Calculated properties

Task: estimate the r2SCAN on HSE06 geometries result for a Ge vacancy in rutile germanium dioxide in No. 136 (charge -2, spin 1, about Ci symmetry, nucleus: Ge with 6 O at 1.85 to 1.90 Å, 1.9 Å from the atom with the most spin, mean of 2 alike).
Answer: CQ(⁷³Ge) 12.1 MHz and integrated spin magnetization in the atom's Voronoi volume -0.009 electrons